Relaxed structures from a DFT study of an O vacancy near the interface of orthorhombic Hf0.5Zr0.5O2(100) on amorphous Al2O3

They can include metastable forms and reference structures, such as a clean host or a free molecule. Learned potentials proposed many of the starting structures, and made any amorphous part.

A periodic cell (Al108Hf50O361Zr50, charge +1, net moment 1 μB), relaxed in HSE06:
569
Lattice="11.3553 11.343 0 -11.2586 11.343 0 0 0 24.4208" pbc="T T T"
O -7.687 8.171 0.118
O 3.617 8.18 0.135
O -3.76 8.659 0.095
O 7.523 8.684 0.117
O -6.82 10.773 0.094
O 4.483 10.773 0.098
O -5.055 12.945 0.093
O 6.252 12.936 0.099
O -4.151 15.315 0.054
O 7.163 15.306 0.054
O 1.39 3.393 0.179
O -2.671 6.099 0.172
O 1.422 14.74 0.167
O -6.562 15.838 0.236
O 4.751 15.832 0.229
O -2.632 17.454 0.171
O -1.226 10.069 0.385
O 10.076 10.07 0.395
O -0.163 6.46 0.505
O -9.492 10.991 0.512
O 1.81 10.998 0.523
O -2.29 13.53 0.481
O 9.019 13.525 0.484
O -0.123 17.802 0.514
Zr -4.898 11.12 0.949
Zr 6.414 11.11 0.957
Zr 4.147 6.385 1.066
Zr -9.344 12.978 1.141
Zr 1.959 12.993 1.139
Zr -2.392 15.596 1.149
Zr 4.196 17.722 1.053
Zr -2.438 4.246 1.152
Zr -0.203 8.31 1.23
Zr -0.155 19.653 1.234
Hf 1.078 5.067 1.419
Hf 1.124 16.411 1.417
Hf -3.749 7.209 1.503
Hf -8.057 9.73 1.462
Hf 3.244 9.742 1.478
Hf -1.393 11.963 1.548
Hf -5.72 14.389 1.468
Hf 5.587 14.386 1.466
Hf -3.703 18.56 1.511
Hf 9.918 11.96 1.554
O -7.479 13.173 1.806
O 3.826 13.172 1.807
O -3.152 10.959 1.955
O 8.156 10.963 1.967
O -0.657 4.056 2.078
O 1.534 8.619 2.076
O -0.613 15.398 2.077
O 1.586 19.959 2.075
O -5.379 6.188 2.235
O 5.926 6.196 2.243
O -1.855 7.926 2.416
O -1.81 19.272 2.421
O 0.416 1.147 2.49
O 2.794 5.65 2.519
O -6.22 10.223 2.464
O 5.085 10.224 2.471
O 0.461 12.491 2.487
O 2.844 16.993 2.52
O -3.954 14.763 2.562
O 7.354 14.76 2.562
O -7.451 8.008 2.736
O 3.851 8.011 2.745
O -5.204 12.568 2.706
O 6.102 12.566 2.71
O 1.625 3.408 2.792
O -2.94 5.672 2.797
O 1.673 14.749 2.786
O -2.893 17.017 2.798
O -0.757 10.3 2.872
O -0.705 21.642 2.876
O 0.38 6.426 3.087
O -4.205 8.552 3.094
O 7.101 8.557 3.105
O -8.658 10.959 3.111
O 2.648 10.959 3.123
O 0.429 17.768 3.091
O -1.864 13.127 3.203
O 9.446 13.129 3.205
O -6.378 15.305 3.214
O 4.929 15.302 3.213
Zr -2.513 9.658 3.705
Zr 8.797 9.659 3.713
Zr -6.91 11.98 3.726
Zr 4.397 11.984 3.732
Zr -0.158 2.895 3.781
Zr 2.11 7.435 3.792
Zr -0.112 14.239 3.777
Zr 2.162 18.776 3.787
Zr -4.716 5.132 3.861
Zr -4.667 16.477 3.865
Hf 3.075 4.088 4.117
Hf -1.42 6.372 4.075
Hf -5.975 8.652 4.085
Hf 5.331 8.653 4.093
Hf -10.5 10.898 4.101
Hf 0.8 10.901 4.103
Hf -3.697 13.191 4.077
Hf 7.611 13.19 4.078
Hf 3.122 15.433 4.114
Hf -1.372 17.714 4.076
O -3.569 11.123 4.628
O 7.74 11.125 4.636
O -8.062 13.372 4.631
O 3.244 13.374 4.633
O -1.281 4.346 4.67
O -5.845 6.622 4.707
O 5.461 6.623 4.712
O 0.96 8.869 4.656
O -1.237 15.688 4.668
O 1.011 20.21 4.655
O 0.158 1.286 5.123
O 2.421 5.832 5.122
O -2.082 8.106 5.084
O -6.607 10.393 5.114
O 4.699 10.396 5.121
O 0.204 12.632 5.124
O 2.469 17.175 5.122
O -2.034 19.448 5.089
O -4.315 14.883 5.184
O 6.994 14.883 5.182
O 1.324 3.55 5.413
O -3.2 5.833 5.381
O -7.739 8.125 5.383
O 3.565 8.127 5.389
O -0.918 10.373 5.447
O -5.441 12.643 5.375
O 5.865 12.644 5.378
O 1.371 14.894 5.41
O -3.154 17.176 5.382
O -0.87 21.714 5.446
O -0.165 6.583 5.805
O -4.666 8.867 5.795
O 6.638 8.869 5.802
O -9.201 11.098 5.828
O 2.102 11.101 5.832
O -2.405 13.381 5.822
O 8.905 13.382 5.822
O -6.902 15.649 5.84
O 4.406 15.651 5.838
O -0.118 17.924 5.807
Zr -2.554 4.087 6.412
Zr 4.232 6.367 6.41
Zr -0.294 8.635 6.404
Zr -4.791 10.903 6.388
Zr 6.516 10.904 6.393
Zr -9.3 13.131 6.405
Zr 2.005 13.133 6.405
Zr -2.506 15.43 6.412
Zr 4.282 17.71 6.407
Zr -0.243 19.975 6.404
Hf 0.966 5.148 6.724
Hf -3.54 7.425 6.711
Hf -8.043 9.699 6.741
Hf 3.262 9.703 6.744
Hf -1.276 11.963 6.725
Hf 10.032 11.962 6.723
Hf -5.76 14.221 6.745
Hf 5.546 14.223 6.745
Hf 1.016 16.491 6.724
Hf -3.491 18.767 6.714
O -0.724 4 7.311
O -5.224 6.275 7.259
O 6.082 6.275 7.262
O 1.535 8.606 7.308
O -2.99 10.837 7.317
O 8.318 10.837 7.32
O -7.472 13.072 7.307
O 3.834 13.074 7.309
O -0.675 15.341 7.308
O 1.587 19.945 7.306
O 0.461 1.117 7.728
O 2.733 5.674 7.707
O 0.508 12.463 7.73
O 2.785 17.016 7.707
O -1.779 7.959 7.76
O -6.252 10.21 7.791
O 5.054 10.212 7.799
O -3.992 14.762 7.759
O 7.315 14.762 7.756
O -1.729 19.301 7.761
O -2.854 5.678 7.991
O -7.404 7.961 8.006
O 3.899 7.963 8.006
O -0.661 10.21 8.04
O -5.112 12.501 8.04
O 6.195 12.502 8.041
O -2.806 17.021 7.988
O -0.61 21.55 8.037
O 1.615 3.395 8.056
O 1.663 14.74 8.057
O 0.387 6.309 8.448
O 0.438 17.647 8.449
O -4.13 8.527 8.451
O 7.176 8.526 8.454
O -8.607 10.82 8.495
O 2.698 10.823 8.501
O -1.846 13.123 8.481
O 9.462 13.124 8.479
O -6.35 15.334 8.489
O 4.959 15.335 8.489
Zr -0.19 2.865 9.047
Zr -4.673 5.162 9.012
Zr 2.125 7.39 9.006
Zr -6.861 11.922 9.044
Zr 4.443 11.93 9.047
Zr -0.142 14.211 9.047
Zr -4.626 16.504 9.011
Zr 2.179 18.727 9.009
Zr -2.457 9.716 9.08
Zr 8.854 9.713 9.079
Hf -10.471 10.811 9.293
Hf 0.832 10.819 9.297
Hf 3.108 4.003 9.364
Hf -1.417 6.397 9.351
Hf -5.912 8.575 9.406
Hf 5.392 8.58 9.403
Hf -3.643 13.194 9.417
Hf 7.665 13.197 9.415
Hf 3.157 15.349 9.367
Hf -1.366 17.735 9.35
O -5.914 6.54 9.835
O 5.384 6.541 9.832
O 0.95 8.818 9.931
O -8.04 13.313 9.947
O 1 20.154 9.925
O -1.204 4.379 10.009
O -3.576 11.174 9.981
O 7.734 11.176 9.983
O 3.262 13.317 9.951
O -1.176 15.713 9.998
O 2.457 5.735 10.237
O 2.514 17.079 10.241
O 0.212 1.189 10.294
O 0.259 12.541 10.297
O -4.225 14.933 10.345
O 7.098 14.939 10.338
O -1.997 8.123 10.418
O -1.948 19.46 10.415
O -6.55 10.333 10.509
O 4.754 10.339 10.516
O -3.185 17.229 10.543
O -3.225 5.888 10.551
O -0.987 10.441 10.638
O 10.321 10.431 10.632
O 1.323 3.474 10.715
O -7.766 8.061 10.669
O 3.532 8.068 10.664
O -5.505 12.686 10.717
O 5.803 12.696 10.717
O 1.367 14.828 10.723
O -4.512 8.899 11.01
O 6.789 8.902 11.01
O -0.174 6.628 11.174
O -9.182 10.924 11.192
O 2.119 10.93 11.2
O -2.358 13.371 11.165
O 8.958 13.375 11.16
O -6.889 15.585 11.236
O 4.425 15.584 11.23
O -0.125 17.959 11.177
Zr -9.375 12.897 11.521
Zr 1.925 12.908 11.53
Zr 4.107 6.283 11.629
Zr -0.246 8.766 11.647
Zr -2.626 15.503 11.648
Zr 4.159 17.623 11.64
Zr -0.187 20.098 11.648
Zr -2.675 4.162 11.653
Zr -4.782 10.858 11.702
Zr 6.528 10.866 11.695
Hf 0.799 5.059 11.86
Hf 0.853 16.402 11.892
Hf -3.426 7.418 11.965
Hf -3.375 18.762 11.956
Hf -7.909 9.539 12.118
Hf 3.396 9.548 12.111
Hf 10.063 11.95 12.163
Hf -1.248 11.961 12.179
Hf -5.924 14.068 12.209
Hf 5.371 14.075 12.225
O -5.396 6.846 12.346
O 5.908 6.842 12.34
O -0.842 4.134 12.659
O 2.344 5.928 12.726
O -2.862 10.685 12.716
O 8.445 10.686 12.71
O -0.802 15.471 12.655
O 2.409 17.274 12.734
O 1.5 8.544 12.8
O -7.844 13.323 12.761
O 3.46 13.325 12.768
O 1.56 19.882 12.791
O 0.39 1.644 12.921
O 0.435 12.991 12.93
O -4.16 14.73 12.961
O 7.147 14.728 12.959
O -2.981 5.71 13.107
O -1.623 8.093 13.133
O -0.189 10.36 13.124
O -2.927 17.055 13.088
O -1.576 19.434 13.125
O -0.134 21.699 13.11
O -6.095 9.793 13.189
O 5.21 9.79 13.197
O -5.147 12.255 13.214
O 6.152 12.253 13.21
O -7.486 7.709 13.44
O 3.817 7.709 13.41
O -3.907 8.255 13.84
O 7.395 8.256 13.83
O -1.885 1.977 13.897
Al -0.35 2.968 13.93
O 1.367 3.87 13.931
Al -5.672 7.806 13.895
Al 5.631 7.826 13.87
O -8.432 10.44 13.905
O 2.871 10.437 13.908
O -1.831 13.321 13.908
Al -0.293 14.331 13.946
O 1.414 15.221 13.92
Al 2.109 7.186 14.013
Al 2.162 18.509 14.05
Al -2.627 9.514 14.083
Al 8.68 9.51 14.077
O 4.456 15.145 14.145
Al 2.888 2.884 14.195
Al 1.199 9.916 14.203
Al 2.934 14.248 14.195
O -6.843 15.12 14.152
Al 1.252 21.258 14.195
Al -3.344 14.07 14.358
Al 7.961 14.072 14.357
O 0.313 6.385 14.479
O 0.363 17.72 14.464
Al -1.136 7.362 14.739
Al -3.553 17.09 14.731
Al -1.072 18.708 14.735
Al -3.624 5.748 14.751
O -5.375 6.085 14.797
O 5.957 6.082 14.79
Al -4.855 11.671 14.843
Al 6.452 11.667 14.834
Al -7.086 9.941 15.009
Al 4.219 9.949 15.005
Al 4.537 5.153 15.174
Al 4.522 16.523 15.203
O 2.809 5.859 15.316
O 1.611 8.415 15.303
O 7.777 10.544 15.265
O -3.518 10.553 15.275
O 1.628 19.769 15.291
O -3.226 4.14 15.418
Al 0.895 4.94 15.362
O -1.258 9.051 15.414
O -3.166 15.488 15.406
Al 1.012 16.315 15.405
O 2.804 17.164 15.361
O -1.223 20.401 15.398
O -6.02 8.526 15.497
O 5.257 8.509 15.487
O 7.056 13.144 15.493
O -4.263 13.157 15.498
O -0.53 3.857 15.586
O -10.531 10.971 15.641
O -8.914 13.437 15.563
O 2.389 13.432 15.55
O -0.456 15.222 15.59
O -2.376 6.599 15.747
O 0.788 10.954 15.667
O -2.327 17.946 15.732
O -6.238 11.314 15.809
O 5.071 11.32 15.807
O -8.061 9.922 16.529
O 3.252 9.942 16.54
Al -9.601 12.233 16.514
Al 1.715 12.24 16.518
Al -0.29 9.953 16.614
Al -0.245 21.305 16.589
Al -1.961 3.98 16.662
Al -1.895 15.347 16.65
O 4.416 4.938 16.964
Al -5.172 8.147 17.002
Al 6.134 8.151 16.981
Al 2.215 8.665 16.959
Al -3.094 10.31 16.971
Al 8.209 10.305 16.959
O 4.493 16.246 16.956
Al 2.253 19.98 16.952
Al 2.888 5.798 17.143
O 1.189 5.245 17.181
Al -3.941 13.348 17.194
Al 7.373 13.326 17.189
O 1.208 16.579 17.227
O -2.233 2.321 17.286
O -3.431 8.63 17.344
O 7.864 8.625 17.32
O -2.187 13.686 17.272
O -4.646 6.459 17.434
O 9.809 10.902 17.442
O -4.626 17.812 17.438
O -1.487 10.905 17.46
Al -6.964 10.989 17.493
Al 4.35 11.008 17.491
Al 2.965 17.008 17.48
Al -2.743 6.875 17.692
Al -2.701 18.225 17.666
O 0.469 1.376 17.757
O 3.084 7.378 17.816
O 0.726 9.142 17.838
O 7.336 11.634 17.764
O -3.946 11.654 17.765
O 0.523 12.719 17.761
O 3.13 18.725 17.781
O 0.756 20.504 17.813
O -5.949 9.415 17.933
O 5.361 9.415 17.91
O -8.474 11.958 17.858
O 2.851 11.991 17.865
O -4.831 14.595 17.881
O 6.493 14.569 17.881
Al -5.337 16.225 17.918
Al 5.986 16.205 17.91
O -2.303 5.078 17.994
O -2.295 16.429 17.985
Al 10.158 12.537 18.209
Al -1.15 12.564 18.185
O -0.927 7.117 18.307
O -0.942 18.487 18.278
Al 0.247 5.809 18.599
Al 0.258 17.192 18.605
O -6.201 11.641 18.998
O 5.092 11.56 19.056
Al -9.623 12.399 19.174
Al 1.694 12.443 19.181
Al 0.084 8.29 19.338
O 3.15 16.686 19.302
Al 0.084 19.676 19.315
O 1.32 6.897 19.506
Al -4.377 11.449 19.474
Al 6.968 11.444 19.488
O 1.254 18.338 19.497
Al -6.311 9.209 19.615
Al 5.024 9.313 19.601
O -3.31 6.808 19.719
O 1.701 14.196 19.743
O -5.52 16.307 19.684
O 5.914 16.284 19.675
O -3.321 18.149 19.735
O -1.127 2.097 19.774
O 1.661 2.818 19.758
O -0.443 4.706 19.772
O -8.088 9.191 19.845
O 3.227 9.31 19.82
O -1.097 13.444 19.765
O -0.435 16.066 19.768
Al 3.099 18.58 19.765
O -6.313 7.472 19.87
Al 3.037 7.485 19.866
O 4.939 7.54 19.886
Al -2.257 5.133 19.96
O -10.787 11.175 19.985
O 0.529 11.183 20.009
O 8.809 11.51 20.041
Al -2.241 16.491 19.956
O -2.525 11.5 20.067
O -1.439 20.241 20.147
O -1.429 8.885 20.163
Al 3.086 15.224 20.248
O -3.187 3.699 20.317
Al 3.037 3.825 20.276
Al -4.992 6.461 20.345
Al 6.255 6.484 20.349
O 4.49 14.18 20.324
O -3.183 15.06 20.299
Al 0.067 3.171 20.424
O -4.91 10.019 20.365
O 6.456 10.012 20.38
O -4.475 12.986 20.353
O 6.841 12.979 20.352
O -6.821 14.15 20.351
Al 0.103 14.535 20.409
O -8.504 11.871 20.51
O 2.798 11.928 20.532
Al -6.821 12.392 20.451
Al 4.49 12.428 20.462
Al -5.015 14.734 20.484
Al 6.318 14.729 20.482
Al -2.694 13.322 20.636
Al 8.634 13.316 20.643
Al -1.083 10.601 20.661
Al 10.241 10.584 20.674
Al -9.254 10.225 20.756
Al 2.035 10.294 20.774
O 0.904 8.878 20.948
O 0.863 20.279 20.979
Al -2.39 7.69 21.155
Al -2.368 19.039 21.154
O -1.97 5.986 21.563
O -1.95 17.337 21.565
O 3.036 7.217 21.81
O 3.083 18.51 21.81
O 2.496 4.301 21.943
O 2.543 15.634 21.938
O -3.559 8.71 22.031
O -6.265 11.631 21.975
O 5.047 11.638 21.974
O 0.206 2.749 22.131
O -4.871 6.253 22.08
O 7.736 8.704 22.059
Al -4.99 10.291 22.119
Al 6.324 10.299 22.13
O 0.243 14.096 22.117
O -4.882 17.611 22.081
O -5.041 14.878 22.292
O 6.277 14.862 22.292
O 0.472 6.373 22.435
Al 0.264 8.131 22.413
O -8.522 10.085 22.423
O 2.777 10.117 22.426
O -0.983 10.535 22.408
O 10.286 10.559 22.424
O -2.539 13.423 22.4
O 8.777 13.406 22.407
O 0.51 17.697 22.448
Al 0.312 19.454 22.42
Al 2.126 5.921 22.648
O -6.005 8.882 22.564
O 5.291 8.903 22.573
Al 2.169 17.244 22.65
Al -7.709 8.543 22.81
Al 3.591 8.586 22.847
Al 1.775 2.978 22.934
O -1.442 7.979 22.905
Al 1.818 14.322 22.918
O -1.398 19.324 22.906
Al -4.706 7.774 23.114
Al 6.583 7.784 23.128
Al -7.629 11.476 23.116
Al 3.689 11.499 23.125
Al -1.24 5.998 23.302
Al -1.205 17.346 23.297
Al -1.133 2.464 23.43
Al -2.465 9.569 23.418
Al 8.841 9.575 23.424
O -3.882 10.858 23.402
O 7.428 10.87 23.408
O -8.534 12.944 23.389
O 2.772 12.954 23.398
Al -1.089 13.815 23.423
Al 7.34 13.839 23.407
Al -3.973 13.854 23.402
Al -5.215 16.333 23.419
Al 6.106 16.325 23.413
O -1.264 4.221 23.784
O 0.821 8.94 23.835
Al 0.246 10.678 23.835
O -1.23 15.57 23.779
O 0.854 20.279 23.842
Al 0.285 22.016 23.831
O -0.175 1.091 24.24
O -0.134 12.436 24.231
O -5.383 6.678 24.334
O 5.922 6.685 24.345
O 2.43 5.836 24.368
O 2.473 17.169 24.376
